crystal, space group, system, theory, remark, result
Hf(NH2)F2 adsorbed on the Hf/N-terminated HfN(100) surface, -, -, RPBE//rev-vdW-DF2, the same calculation in rev-vdW-DF2 missed its lab check, "formation energy taking Hf(s), HF(g), NH3(g) and H2(g) as the reference states -4.92 eV"
SiH2CH3 adsorbed on Si-terminated TaSi2(10-12) precovered with 11.8 Si per nm², -, 1.53 nm² cell, rev-vdW-DF2, this method missed its lab check on clean surfaces, "formation energy relative to CH4(g), SiH4(g) and H2(g) -0.70 eV; change in adsorption energy relative to the clean surface (positive = weaker binding) 0.13 eV"
OH adsorbed on Si-terminated IrSi(011) (b < a < c) precovered with 15.3 Si nm⁻², -, cell cross-section 1.57 nm^2, rev-vdW-DF2, this method missed its lab check on clean surfaces; the layer is metastable, ΔE_f [H2O(g)/H2(g) reference] -1.41 eV; change in adsorption energy relative to the clean surface (positive = weaker binding) -0.16 eV
Hf on Si's site near the interface of pseudomorphic Si0.75Ge0.25 on Si(001), -, "2.0 Å into the Si from interface 1, at a site bonded to 4 Si, Fermi level at the VBM of Si0.75Ge0.25, against hcp Hf and Si", HSE, one site in one model; includes a wider rearrangement of the stack; a hybrid's energy for a metal is a doubtful reference; not checked against measurements, E_form(q = +2) 3.05 eV
interstitial H near the interface of Al2O3 on cation-terminated In0.5Ga0.5As(001), -, "0.4 Å into the amorphous Al2O3 from interface 1, the upper cation-terminated (001) face of In0.5Ga0.5As against Al2O3, bonded to 1 O at charge +1, bonded to 1 In at charge -1, Fermi level at the VBM of In0.5Ga0.5As, against H2 molecules", HSE, one site in one model; includes a wider rearrangement of the stack; not converged with the cell's size; not checked against measurements, E_form(q = -1) 1.59 eV
Al(CH3CH(CH2)CH3)3Cl adsorbed on Al/Cu-terminated η2-CuAl(001) (axes b < c < a), -, -, RPBE//rev-vdW-DF2, the same calculation in rev-vdW-DF2 missed its lab check, "formation energy taking Al(s), CH4(g), HCl(g) and H2(g) as the reference states 8.39 eV"
CH3C(CH)N adsorbed on the Co/Si-terminated CoSi2(110) surface, -, -, optB88-vdW//rev-vdW-DF2, the same calculation in rev-vdW-DF2 missed its lab check, "formation energy relative to CH4(g), NH3(g) and H2(g) 2.16 eV"
RhAl, Pm-3m, neutral vacancy on the Rh sublattice (V_{Rh}), PBEsol on r2SCAN geometries, not checked against measurements, formation energy relative to bulk Rh 1.94 eV
O interstitial near the HfO2–Si(001) interface, -, "0.7 Å into the Si from interface 1, the upper (001) face of Si against HfO2, bonded to 2 Hf + 1 Si at charge 0, bonded to 3 Hf at charge -2, Fermi level at the VBM of Si, against O2 molecules", HSE, one site in one model; includes a wider rearrangement of the stack; not converged with the cell's size; its depth differs with its charge; not checked against measurements, E_form(q = -2) -0.88 eV
Al-site Ga near the a-Al2O3/a-InGaZnO4 interface, -, "4.9 Å into the amorphous Al2O3 from interface 2, at a site bonded to 5 O, Fermi level at the VBM of amorphous InGaZnO4, against α-Ga and fcc Al", r²SCAN, one site in one model; not checked against measurements, E_form(q = 0) 3.03 eV
interstitial N near the interface of SiO2 on Si3N4, -, "1.2 Å into the amorphous SiO2 from interface 1, bonded to 1 N at charge +3, bonded to 3 Si at charge -3, Fermi level at the VBM of amorphous Si3N4, against N2 molecules", HSE, one site in one model; its rebonding leaves an atom further out short of a bond; not converged with the cell's size; not checked against measurements, E_form(q = +3) 2.83 eV; E_form(q = +2) 1.89 eV
W vacancy near the interface of a-HfO2 on single-layer WSe2, -, "3.2 Å into the monolayer WSe2 from interface 1, at a site bonded to 6 Se, Fermi level at the VBM of monolayer WSe2, against bcc W", r2SCAN+rVV10, one site in one model; the carrier is trapped on other atoms nearby; not checked against measurements, E_form(q = -2) 6.01 eV
interstitial O near the interface of amorphous HfO2 on amorphous In2O3, -, "1.4 Å into the amorphous In2O3 from interface 1, bonded to 2 In + 1 O at charge +2, bonded to 4 In at charge -2, Fermi level at the VBM of amorphous In2O3, against O2 molecules", r²SCAN, one site in one model; not checked against measurements, E_form(q = 0) 0.66 eV
CH(ads) on Si-terminated t-WSi2(112) (Cl precoverage = 4.8 nm⁻²), -, cell cross-section 1.24 nm^2, rev-vdW-DF2, this method missed its lab check on clean surfaces, ΔE_f [CH4(g)/H2(g) reference] 0.83 eV
Al(N(CH3)2) adsorbed on Al-terminated NiAl(100), -, -, optB88-vdW//rev-vdW-DF2, the same calculation in rev-vdW-DF2 missed its lab check, "formation energy taking Al(s), CH4(g), NH3(g) and H2(g) as the reference states 0.13 eV"
interstitial O near the interface of amorphous Al2O3 on monolayer MoS2, -, "2.1 Å into the amorphous Al2O3 from interface 1, bonded to 1 Al + 1 O at charge +2, bonded to 2 Al + 1 H at charge -2, Fermi level at the VBM of monolayer MoS2, against O2 molecules", HISS, one site in one model; not checked against measurements, E_form(q = 0) 1.32 eV
Al-site Ga near the a-Al2O3/a-In3GaZn2O8 interface, -, "1.2 Å into the amorphous Al2O3 from interface 2, at a site bonded to 4 O, Fermi level at the VBM of amorphous In3GaZn2O8, against α-Ga and fcc Al", r²SCAN, one site in one model; not checked against measurements, E_form(q = 0) 2.89 eV
Al(N(CH3)2)(hfac) adsorbed on Al/Cu-terminated θ-CuAl2(101), -, hfac: hexafluoroacetylacetonate, RPBE//rev-vdW-DF2, the same calculation in rev-vdW-DF2 missed its lab check, "E_f relative to solid Al and gas-phase CH4, NH3, H2O, HF and H2 molecules 11.43 eV"
Ni(CH2CHCH2)Cp adsorbed on Ni/Si-terminated NiSi(111) precovered with 5.2 Cl per nm², -, 1.16 nm² cell, optB88-vdW//rev-vdW-DF2, the same calculation in rev-vdW-DF2 missed its lab check on clean surfaces; the search may have missed a lower arrangement of the layer, energy of formation relative to gaseous CpNi(C3H5) -0.87 eV
SiF2CH3 adsorbed on Si-terminated ZrSi2(021) (axes c < a < b), -, -, r2SCAN+rVV10//rev-vdW-DF2, the same calculation in rev-vdW-DF2 missed its lab check, "energy of formation from CH4(g), SiH4(g), HF(g) and H2(g) -3.61 eV"
BH2 adsorbed on Ir(111) precovered with 7.8 Cl per nm², -, 1.03 nm² cell, rev-vdW-DF2, "this method missed its lab check on clean surfaces; the layer rearranges into a higher form than its reference, and a lower one may exist; an adsorbed state may be short-lived; the search may have missed a lower arrangement of the layer", ΔE_f [BH3(g)/H2(g) reference] -1.55 eV; change in adsorption energy relative to the clean surface (positive = weaker binding) 0.73 eV
PF adsorbed on Al-terminated Ni2Al3(10-11), -, -, optB88-vdW//rev-vdW-DF2, the same calculation in rev-vdW-DF2 missed its lab check, "formation energy relative to HF(g), PH3(g) and H2(g) -1.86 eV"
F_O in a-InGaZnO4 (cooling rate 270 K/ps), -, "nearest neighbors of the original O atom: Ga (1.88 Å), In (2.18 Å), Ga (2.22 Å), In (2.30 Å), E_F = E_C, vs. ½F2 and ½O2", HISS, a learned potential made the glass; not checked against measurements; one site in one model; may include the glass's own relaxation; includes a lasting rearrangement of the glass, "E_form, charge state -1 -0.94 eV"
Ni3Si, Pm-3m, neutral vacancy on the Ni sublattice (V_{Ni}), r²SCAN, not checked against measurements, formation energy relative to bulk Ni 1.57 eV
single F-for-O substitution in an amorphous oxide with cation composition In:Ga:Zn = 5:1:6, -, "at an O site that in the defect-free host had Zn at 1.97 Å, In at 2.05 Å, In at 2.12 Å and Zn at 2.33 Å, electron chemical potential at the CBM, atoms exchanged with ½F2 and ½O2", r²SCAN, a learned potential made the glass; not checked against measurements; one site in one model; includes a lasting rearrangement of the glass, "E_form, charge state +1 -1.61 eV"
SiHCl2 adsorbed on Si-terminated C54-TiSi2(111) precovered with 3.9 (Cp) per nm², -, cell cross-section 1.82 nm^2, optB88-vdW//rev-vdW-DF2, the same calculation in rev-vdW-DF2 missed its lab check on clean surfaces; the layer has a lower arrangement that the search missed, "formation energy relative to HCl(g), SiH4(g) and H2(g) -1.54 eV"
Ga interstitial near the amorphous Al2O3/amorphous InGa3Zn2O8 interface, -, "1.8 Å into the amorphous InGa3Zn2O8 from interface 1, bonded to 4 O at charge +3, bonded to 3 O + 1 Zn at charge +1, Fermi level at the VBM of amorphous InGa3Zn2O8, against α-Ga", r²SCAN, one site in one model; includes a wider rearrangement of the stack; not converged with the cell's size; not checked against measurements, E_form(q = +1) -1.71 eV
CH2CH2OH adsorbed on the Rh(111) surface precovered with 9.9 × 10^14 F atoms/cm², -, cell cross-section 1.01 nm^2, optB88-vdW//rev-vdW-DF2, the same calculation in rev-vdW-DF2 missed its lab check on clean surfaces, "formation energy relative to CH4(g), H2O(g) and H2(g) 0.79 eV; change in adsorption energy relative to the clean surface (positive = weaker binding) -0.56 eV"
CHOH on the methylcyclopentadienyl-modified Ru(0001) slab (initial MeCp surface density 1.9 per nm²), -, cell cross-section 1.59 nm^2, RPBE//rev-vdW-DF2, the same calculation in rev-vdW-DF2 missed its lab check on clean surfaces; an adsorbed state may be short-lived, "formation energy relative to CH4(g), H2O(g) and H2(g) 2.10 eV"
interstitial Si near the interface of Si4O5N2 on Si(001), -, "0.3 Å into the amorphous Si4O5N2 from interface 1, bonded to 1 N + 3 Si at charge +2, bonded to 1 O + 2 Si at charge -2, Fermi level at the VBM of Si, against Si", HISS, one site in one model; includes a wider rearrangement of the stack; the defect moves or rebonds away from this site; not converged with the cell's size; not checked against measurements, E_form(q = +2) 1.19 eV; E_form(q = +1) 1.58 eV
CH3O on ethylbenzene-modified Mo(321) (1.2 ethylbenzene molecules nm⁻²), -, "1.67 nm² cell, PhEt: ethylbenzene", rev-vdW-DF2, this method missed its lab check on clean surfaces, "formation energy relative to CH4(g), H2O(g) and H2(g) -0.80 eV"
Si on Al's site near the interface of Al2O3 on Si(001), -, "2.5 Å into the amorphous Al2O3 from interface 2, the lower (001) face of Si against Al2O3, at a site bonded to 4 O, Fermi level at the VBM of Si, against Si and fcc Al", r²SCAN, one site in one model; includes a wider rearrangement of the stack; not checked against measurements, E_form(q = +1) 0.84 eV